Computed values

compound & symmetry & system & method & remark & result \\
\hline
CoNiCu2 & Imm2 & +3% uniaxial strain along [001] & EAM (force field) & - & total energy per atom referenced to zero strain 5.333 meV atom⁻¹; uniaxial stress (+ tensile, − compressive) 4.696 GPa \\
BiKO₆TaY & P4mm, no. 99 & - & AM05 & - & average electron effective mass 0.46 m₀ \\
Cu2InAlO4 & C2/m & +0.5% biaxial strain in the (001) plane & r2SCAN meta-GGA & - & cell volume per atom 11.8 Å³/atom \\
ordered FeGe₀.₂₅Si₀.₇₅ & R3, no. 146 & (0001) in-plane biaxial strain of +2% & DFT (PBE) & - & cell volume per atom 11.7 Å³/atom \\
SrCaSn2O6 & Pmma & Pmma order with 67% unlike pairs & r2SCAN meta-GGA & doubtful & hole effective mass (harmonic mean over directions) 1.897 m₀ \\
B₂FeNi & Pmn2₁, no. 31 & (001) in-plane biaxial strain of -2% & DFT-LDA & - & cell volume per atom 7.4 Å³/atom \\
CdNa₄Tl₃ & P4̄m2, no. 115 & - & DFT (PBE) & - & lattice parameter a 5.340 Å; c 7.670 Å; mass per unit volume 6.206 g/cm³; mean nearest-neighbour (NN) spacing 3.275 Å; minimum distance from Cd to its nearest neighbors 3.263 Å; maximum distance from Cd to its first-shell neighbors 3.280 Å \\
SnSe2 & - & sheet & HSE06@PBE & - & EA 5.11 eV \\
ordered Mg₀.₅Zn₀.₅Te & R3m, no. 160 & - & TASK & - & calculated E_gap 2.74 eV \\
ordered Sn₀.₂₅Si₀.₇₅C & Amm2, no. 38 & uniaxial [100] strain of +1.6%, laterally clamped & HSE06@PBE & - & calculated E_gap 1.83 eV \\
AlAs₆Ga₅ & Cm, no. 8 & - & MACE-MPA-0+D3(BJ) (machine-learned potential) & without LO-TO splitting & maximum zone-center phonon frequency (no LO-TO splitting) 343 1/cm \\
PtTaTe₄ & P2/m, no. 10 & - & rev-vdW-DF2 & - & DOS near E_F (about ±0.2 eV) 0.615 states/eV per atom \\
PtAgCu2 & P2/m & - & SevenNet-0 (machine-learned potential) & - & B_0 148 GPa \\
ordered Sn₀.₅Ge₀.₅ & P6₃/mmc, no. 194 & - & DFT (PBE) & - & DOS near E_F (about ±0.2 eV) 0.520 states/eV per atom; energy difference ΔE with respect to the R3̄m phase 93.37 meV atom⁻¹ \\
Mo₂Pt & R32, no. 155 & - & r²SCAN+rVV10 & - & DOS near E_F (about ±0.2 eV) 0.766 states/eV per atom \\
As₂Cu₃Pd & P4̄m2, no. 115 & - & WC & - & cell volume per atom 14.5 Å³/atom \\